crystal	case	functional	remark	result
aluminum nitride	H interstitial neighboring a vacant N site, charge +1, spin 1/2, about C1 symmetry, nucleus: N with 4 Al at 1.86 to 1.89 Å, 1.86 Å from the atom with the most spin, mean of 2 alike	DD-PBE0 on HSE06 geometries	this charge is never the stable one; the sign means little, as η is near 1	quadrupole coupling eQVzz/h of ¹⁴N 0.19 MHz
Au(111) under 1.5% of biaxial compression	-	r2SCAN+rVV10	-	d-band centre of top-layer Au relative to the Fermi level -3.74 eV
amorphous Si3N4 with 4.3 NH2 and 4.3 NH per nm²	reaction [C2H3O2]* + Hf(OiPr)4 → OiPr* + [C2H3O2]Hf(OiPr)3 (Hf(OiPr)4 = tetraisopropoxohafnium) at a full inhibitor layer of acetic acid (bound by AcOH + NH2* → C2H3O2* + NH3; 4.3 per nm²), less one molecule per cell,, 1.16 nm² cell, gas at 10 Pa	transition-state theory on HSE06-D3(BJ)//r2SCAN+rVV10	not checked against measurements; crowded by its periodic images; from a constrained structure, not a true saddle; its edge-sharing tetrahedra may be unusually reactive; one patch of a glass that a learned potential made; the slab has a lower form; with estimated vibrations	log10 of the net rate per site in s⁻¹, ignoring competing reactions (150 °C) -16.9; log10 of the net rate per site in s⁻¹, ignoring competing reactions (250 °C) -14.9; log10 of the net rate per site in s⁻¹, ignoring competing reactions (350 °C) -13.5
SiO₂ (amorphous, OH surface density 4.1/nm²)	etch step (*O)3SiF + CF4(g) → (*O)2SiF2 + *OCF3 (CF4 breaking the Si-O back bond), site: Si, initial bonds: F 1.56 Å, O 1.61 Å, O 1.62 Å, O 1.63 Å, bond broken: 1.63 Å, cell area: 1.45 nm²	r2SCAN+rVV10	this method missed its lab check on barriers; one patch of a glass that a learned potential made; one site of one small amorphous model; the surface is metastable, as it has a lower form	activation barrier (from the adsorbed state) 3.00 eV; transition-state energy (relative to the separated reactants) 2.39 eV; reverse barrier 4.13 eV; overall barrier (largest rise from any state to a later one) 3.00 eV